Simulation summary

Calculations on H2O adsorbed on a full inhibitor layer of butanal (bound by butanal → C4H7O* + ½ H2; 5.6 per nm²) on bare TiN(100) (1.78 nm² cell) with RPBE//r2SCAN+rVV10 (remark: r2SCAN+rVV10 missed its lab check on layers' densities and losses; includes a rearrangement of the surface) yield an adsorption energy of the intact molecule, negative when bound of -0.59 eV.

Calculations on (cyclopentadienyl)tris(dimethylamido)zirconium adsorbed on a full inhibitor layer of aniline (bound by aniline → C6H6N* + ½ H2; 2.7 per nm²) on bare W(110) surface (1.48 nm² cell) with r2SCAN+rVV10 (remark: not checked against measurements) yield an adsorption energy of the intact molecule, negative when bound of -1.03 eV.

Calculations on HfCl4 adsorbed on a full inhibitor layer of benzoic acid (bound by PhCOOH + OH* → C7H5O2* + H2O; 5.0 per nm²), less one molecule per cell, on amorphous HfO2 with 6.7 OH/nm² (1.19 nm² cell) with optB88-vdW//r2SCAN+rVV10 (remark: not checked against measurements; one patch of a glass that a learned potential made) yield an adsorption energy of the intact molecule, negative when bound of -0.68 eV.

Calculations on (cyclopentadienyl)tris(dimethylamido)hafnium adsorbed on a full inhibitor layer of octylphosphonic acid (bound by OctPO3H2 → PC8H18O3* + ½ H2; 5.7 per nm²), less one molecule per cell, on bare Ru(0001) surface (1.57 nm² cell) with optB88-vdW//r2SCAN+rVV10 (remark: not checked against measurements; the reference layer relaxed to a lower form) yield an adsorption energy of the intact molecule, negative when bound of -1.01 eV.

Calculations on HfCl4 adsorbed on a full inhibitor layer of phenol (bound by phenol + OH* → C6H5O* + H2O; 4.1 per nm²) on amorphous SiO2 with 4.1 OH/nm² (1.45 nm² cell) with rev-vdW-DF2//r2SCAN+rVV10 (remark: not checked against measurements; one patch of a glass that a learned potential made; the slab has a lower form) yield an adsorption energy of the intact molecule, negative when bound of -0.46 eV.

With optB88-vdW//r2SCAN+rVV10, we obtain for bis(cyclopentadienyl)cobalt adsorbed on a full inhibitor layer of butanethiol (bound by BuSH → C4H9S* + ½ H2; 6.1 per nm²) on bare Co(0001) surface (1.47 nm² cell) (remark: not checked against measurements; its electronic state is in doubt) an adsorption energy of the intact molecule, negative when bound of -0.48 eV.

With ωB97M-V//r2SCAN+rVV10, we obtain for bis(1-dimethylamino-2-propoxo)nickel adsorbed on amorphous Si3N4 with surface densities of 4.3 NH2 and 4.3 NH per nm² (2.33 nm² cell) (remark: not checked against measurements; a lower, reacted state exists; one patch of a glass that a learned potential made; the slab has a lower form) an adsorption energy of the intact molecule, negative when bound of -1.31 eV.

Calculations on HfCl4 adsorbed on a full inhibitor layer of 3-hexyne (bound by hexyne + H* → C6H11*; 2.8 per nm²) on wurtzite CoO(0001) with 5.7 bridging OH per nm² (a model of cobalt's native oxide) (1.40 nm² cell) with rev-vdW-DF2//r2SCAN+rVV10 (remark: not checked against measurements; this method nearly closes the oxide's gap) yield an adsorption energy of the intact molecule, negative when bound of -0.31 eV.

With r2SCAN+rVV10, we obtain for pentakis(dimethylamido)tantalum adsorbed on bare cubic TaN(100), distorted (1.54 nm² cell) (remark: not checked against measurements; the adsorbed molecule has a nearly broken bond; the ideal slab's distortion is peculiar to this cell) an adsorption energy of the intact molecule, negative when bound of -2.88 eV.

Calculations on MoOCl4 adsorbed on clean NiAl(110) (0.92 nm² cell) with rev-vdW-DF2//r2SCAN+rVV10 (remark: not checked against measurements) yield an adsorption energy of the intact molecule, negative when bound of -2.77 eV.

Calculations on tricarbonyl(trimethylenemethane)ruthenium adsorbed on a full inhibitor layer of butyl(dimethylamino)dimethylsilane (bound by SiMe2(nBu)(NMe2) → SiC8H20N* + ½ H2; 1.3 per nm²), less one molecule per cell, on bare Cu(111) (1.48 nm² cell) with optB88-vdW//r2SCAN+rVV10 (remark: not checked against measurements) yield an adsorption energy of the intact molecule, negative when bound of -0.65 eV.

With HSE06-D3(BJ)//r2SCAN+rVV10, we obtain for H2 adsorbed on amorphous Al2O3 (7.2 OH per nm²) that has undergone O-H* + MoO2Br2 → O-MoO2Br* + HBr (1.11 nm² cell) (remark: not checked against measurements; one patch of a glass that a learned potential made; the slab has a lower form) an adsorption energy of the intact molecule, negative when bound of -0.13 eV.